compound	system	functional	remark	result
interstitial O near the interface of amorphous SiO2 on amorphous InGaZnO4	0.4 Å into the amorphous InGaZnO4 from interface 2, bonded to 1 O + 1 Si at charge +1, bonded to 1 Si + 1 Zn at charge -2	HISS	one site in one model; a metastable level in HSE06; the defect moves or rebonds away from this site; not converged with the cell's size; the same calculation in HSE06 missed its lab check	thermodynamic charge-state transition energy (-1/-2) measured from the valence band top of amorphous InGaZnO4 1.91 eV
Si monovacancy on the mixed Si–Zr termination of C49-type ZrSi2(001)	ideal cut	DFT-PBEsol	not checked against measurements; this ideal face wouldn't be stable in equilibrium	effective energy of formation at 300 °C with respect to the bulk stoichiometric crystal 0.97 eV